Computed values

crystal & symmetry & method & calculated E$_g$ [eV] \\
\hline
SbH$_3$ & Ama2 & HSE06+D3(BJ) & 3.0 \\